aqueous cleavage of the Ge-O bond of Ge(OH)3-OSiH3 (a cluster model of SiGe's oxide) by water (helped by NH3), 3 extra explicit H2O, [etchant] = 1 M, associative pathway by PBE0-D3(BJ)/SMD//B3LYP-D4 (remark: this method missed its lab check; the change with temperature is unreliable) => lg(k/s⁻¹) per bond from Eyring theory at 80 °C and c(etchant) = 1 mol/L 5.5
Si-O scission by HF(aq) in Si(OH)3-OSn(OH)3 (Sn silicate cluster), 3 extra explicit H2O, [etchant] = 1 M, associative pathway by LC-ωPBE-D3(BJ)/SMD//B3LYP-D4 (remark: this method missed its lab check; the change with temperature is unreliable; the metal has fewer neighbors than in many solids, so may react far more easily than its film; the metal may hold too few waters; forms with a further bridge, which can be much lower, were left out) => lg(k/s⁻¹) per bond from Eyring theory at 80 °C and c(etchant) = 1 mol/L 3.4
aqueous cleavage of the Si-O bond of Si(CH3)3-OSi(OH)3 (a cluster model of a silylated oxide or low-k film) by OH⁻ with N(CH3)4⁺, 3 more waters included explicitly, 1 mol dm⁻³ etchant with its components already associated, proceeds associatively by LC-ωPBE-D3(BJ)/SMD//B3LYP-D4 (remark: this method missed its lab check; the change with temperature is unreliable) => log10 of the reaction rate per bond in 1/s from the Eyring equation at 80 °C with the preassociated etchant complex at 1 M 0.0
Ge–Si bond-breaking step in the wet etching of SiGe (modeled by the Ge(SiH3)(OH)2-SiH3 cluster) by aqueous HF with HCl, 3 more waters included explicitly, 1 mol dm⁻³ etchant with its components already associated, proceeds associatively by LC-ωPBE-D3(BJ)/SMD//B3LYP-D4 (remark: this method missed its lab check; the change with temperature is unreliable; ωB97M-V's barriers for Ge and SiGe are far above those from measured etch rates) => log10 of the reaction rate per bond in 1/s from the Eyring equation at 80 °C with the preassociated etchant complex at 1 M -12.4
Si–O bond cleavage in Si(OH)3-OSi(OH)F2 (a cluster model of SiO2) by OH⁻ in aqueous solution, 3 extra explicit H2O, [etchant] = 1 M, associative pathway by LC-ωPBE-D3(BJ)/SMD//B3LYP-D4 (remark: this method missed its lab check; the change with temperature is unreliable) => lg(k/s⁻¹) per bond from Eyring theory at 80 °C and c(etchant) = 1 mol/L 3.1
the aqueous oxidation of the Si-Si bond of SiH2(OH)-Si(SiH3)3 (a cluster model of silicon) by peracetic acid, 3 further explicit waters, etchant at 1 mol/L, multistep oxidation by ωB97M-V/C-PCM//B3LYP-D4 (remark: this method missed its lab check; the change with temperature is unreliable) => lg(k/s⁻¹) per bond from Eyring theory at 80 °C and c(etchant) = 1 mol/L -1.9
aqueous cleavage of the Si-Si bond of SiH-Si under the dimer of a nine-atom cage cut from Si(100) and capped with H (a cluster model of silicon) by water, adduct-free direct route in pure H₂O, 3 explicit waters in addition to the reactants by r2SCAN-D4/SMD//B3LYP-D4 (remark: this method missed its lab check; the change with temperature is unreliable) => log10 of the Eyring rate constant per bond (s⁻¹) in pure water at 80 °C -6.9, log10 of the Eyring rate constant per bond (s⁻¹) in pure water at 160 °C -4.8
aqueous oxidation of the Si-H bond of Si(OH)-H on an edge of a ten-atom cage cut from silicon and capped with H, as on a (100) face (a cluster model of silicon) by HO2⁻, 3 extra explicit H2O, [etchant] = 1 M, multistep oxidation pathway by PBE0-D3(BJ)/SMD//B3LYP-D4 (remark: this method missed its lab check; the change with temperature is unreliable) => lg(k/s⁻¹) per bond from Eyring theory at 80 °C and c(etchant) = 1 mol/L 5.2
hydrolytic Si–O scission aided by H3PO4(aq) in the Si(CH3)2(OH)-OSiH3 cluster representing a low-k SiCOH dielectric, 3 extra explicit H2O, [etchant] = 1 M, associative pathway by ωB97M-V/C-PCM//B3LYP-D4 (remark: this method missed its lab check; the change with temperature is unreliable) => lg(k/s⁻¹) per bond from Eyring theory at 80 °C and c(etchant) = 1 mol/L -4.7, lg(k/s⁻¹) per bond from Eyring theory at 160 °C and c(etchant) = 1 mol/L -3.5
aqueous cleavage of the Si-Ge bond of Si(OSiH3)2(GeH3)-GeH3 (a cluster model of SiGe under its native oxide) by F⁻, 3 extra explicit H2O, [etchant] = 1 M, associative pathway by ωB97M-V/C-PCM//B3LYP-D4 (remark: this method missed its lab check; the change with temperature is unreliable; rough, as its top isn't a saddle; ωB97M-V's barriers for Ge and SiGe are far above those from measured etch rates) => lg(k/s⁻¹) per bond from Eyring theory at 80 °C and c(etchant) = 1 mol/L 3.8
HF-promoted hydrolytic cleavage of the Ge–F bond in the [GeF4-F]⁻ anion in water, 3 extra explicit H2O, [etchant] = 1 M, associative pathway by PBE0-D3(BJ)/SMD//B3LYP-D4 (remark: this method missed its lab check; the change with temperature is unreliable) => lg(k/s⁻¹) per bond from Eyring theory at 80 °C and c(etchant) = 1 mol/L 4.4
Si–O bond cleavage in Si(OSiH3)F2-OSiH3 (a cluster model of SiO2) by H2F3⁻ in aqueous solution, 3 extra explicit H2O, [etchant] = 1 M, associative pathway by ωB97M-V/C-PCM//B3LYP-D4 (remark: this method missed its lab check; the change with temperature is unreliable) => lg(k/s⁻¹) per bond from Eyring theory at 80 °C and c(etchant) = 1 mol/L 4.6
Si(OH)3–OSiH3 + H3O⁺(aq) (Si–O acid hydrolysis, SiO2 cluster model), 2 extra explicit H2O, [etchant] = 1 M, associative pathway by r2SCAN-D4/SMD//B3LYP-D4 (remark: this method missed its lab check; the change with temperature is unreliable; probably too high, as the hydronium must stay beside the bond) => lg(k/s⁻¹) per bond from Eyring theory at 80 °C and c(etchant) = 1 mol/L -0.3, lg(k/s⁻¹) per bond from Eyring theory at 160 °C and c(etchant) = 1 mol/L 0.5
aqueous SiH2F-H + H2O reaction (Si-H cleavage), microsolvated by 3 additional waters, in pure water, associative channel by LC-ωPBE-D3(BJ)/SMD//B3LYP-D4 (remark: this method missed its lab check; the change with temperature is unreliable) => log10 of the Eyring rate constant per bond (s⁻¹) in pure water at 80 °C 1.3, log10 of the Eyring rate constant per bond (s⁻¹) in pure water at 160 °C 2.3
the aqueous cleavage of the Si-O bond of Si(OSiH3)F2-OSiH3 (a cluster model of SiO2) by acid hydrolysis with H3O⁺, 3 further explicit waters, etchant at 1 mol/L, associative path by r2SCAN-D4/SMD//B3LYP-D4 (remark: this method missed its lab check; the change with temperature is unreliable; probably too high, as the hydronium must stay beside the bond) => lg(k/s⁻¹) per bond from Eyring theory at 80 °C and c(etchant) = 1 mol/L -0.1, lg(k/s⁻¹) per bond from Eyring theory at 160 °C and c(etchant) = 1 mol/L 0.2
Ge-Si bond breaking by F⁻(aq) in SiGe modeled as a Ge(SiH3)(OH)2-SiH3 cluster, reactants plus 6 explicit H2O, etchant conc. 1 M, direct non-adduct route by ωB97M-V/C-PCM//B3LYP-D4 (remark: this method missed its lab check; the change with temperature is unreliable; ωB97M-V's barriers for Ge and SiGe are far above those from measured etch rates) => lg(k/s⁻¹) per bond from Eyring theory at 80 °C and c(etchant) = 1 mol/L -6.0
Si nitride Si-N bond cleavage by HF + H3O⁺ (Si(NH2)2(OH)-NHSiH3 cluster, water as solvent), 3 more waters included explicitly, 1 mol dm⁻³ etchant with its components already associated, proceeds associatively by PBE0-D3(BJ)/SMD//B3LYP-D4 (remark: this method missed its lab check; the change with temperature is unreliable; probably overstates the barrier, as another protonated group would leave first; ωB97M-V's Si-N barriers are far below those from measured etch rates) => log10 of the reaction rate per bond in 1/s from the Eyring equation at 80 °C with the preassociated etchant complex at 1 M 8.0
Ti silicate Si-O scission by F⁻(aq) (cluster model Si(OH)3-OTi(OH)3), 3 extra explicit H2O, [etchant] = 1 M, associative pathway by PBE0-D3(BJ)/SMD//B3LYP-D4 (remark: this method missed its lab check; the change with temperature is unreliable; the metal has fewer neighbors than in many solids, so may react far more easily than its film; the metal may hold too few waters; forms with a further bridge, which can be much lower, were left out) => lg(k/s⁻¹) per bond from Eyring theory at 80 °C and c(etchant) = 1 mol/L 4.6
Si–O bond cleavage in SiH2(OSiH3)–OSiH3 (HSQ cluster model) by OH⁻ in aqueous solution, 3 extra explicit H2O, [etchant] = 1 M, associative pathway by DLPNO-CCSD(T)/CBS//B3LYP-D4 plus ωB97M-V/SMD solvation (remark: this method missed its lab check; the change with temperature is unreliable) => lg(k/s⁻¹) per bond from Eyring theory at 80 °C and c(etchant) = 1 mol/L 4.2
hydrolytic Si–O scission aided by H3PO4(aq) in the Si(CH3)2(OH)-OSi(OH)3 cluster representing a low-k SiCOH dielectric, 3 extra explicit H2O, [etchant] = 1 M, associative pathway by LC-ωPBE-D3(BJ)/SMD//B3LYP-D4 (remark: this method missed its lab check; the change with temperature is unreliable) => lg(k/s⁻¹) per bond from Eyring theory at 80 °C and c(etchant) = 1 mol/L -4.4, lg(k/s⁻¹) per bond from Eyring theory at 160 °C and c(etchant) = 1 mol/L -3.2
aqueous oxidation of the Si-H bond of Si(BH3⁻)(SiH3)(OH)-H (a cluster model of silicon with boron) by HO2⁻, 3 extra explicit H2O, [etchant] = 1 M, multistep oxidation pathway by ωB97M-V/C-PCM//B3LYP-D4 (remark: this method missed its lab check; the change with temperature is unreliable; continuum solvation is poor at so high a charge) => lg(k/s⁻¹) per bond from Eyring theory at 80 °C and c(etchant) = 1 mol/L -1.6
the aqueous cleavage of the Si-H bond of Si-H at a corner of a ten-atom cage cut from silicon and capped with H, as on a (111) face (a cluster model of silicon) by F⁻, 3 further explicit waters, etchant at 1 mol/L, associative path by PBE0-D3(BJ)/SMD//B3LYP-D4 (remark: this method missed its lab check; the change with temperature is unreliable) => lg(k/s⁻¹) per bond from Eyring theory at 80 °C and c(etchant) = 1 mol/L -9.4
aqueous cleavage of the Si-O bond of Si(CH2NH2)(OH)2-OSiH3 (a cluster model of a low-k film or a silane's monolayer) by water (helped by H3PO4), 3 extra explicit H2O, [etchant] = 1 M, associative pathway by ωB97M-V/C-PCM//B3LYP-D4 (remark: this method missed its lab check; the change with temperature is unreliable) => lg(k/s⁻¹) per bond from Eyring theory at 80 °C and c(etchant) = 1 mol/L 5.0, lg(k/s⁻¹) per bond from Eyring theory at 160 °C and c(etchant) = 1 mol/L 6.2
oxidation of the Ge–Ge bond in the germanium cluster model Ge(GeH3)3–GeH3 by HO2⁻ in aqueous solution, 3 extra explicit H2O, [etchant] = 1 M, multistep oxidation pathway by r2SCAN-D4/SMD//B3LYP-D4 (remark: this method missed its lab check; the change with temperature is unreliable; ωB97M-V's barriers for Ge and SiGe are far above those from measured etch rates) => lg(k/s⁻¹) per bond from Eyring theory at 80 °C and c(etchant) = 1 mol/L -0.2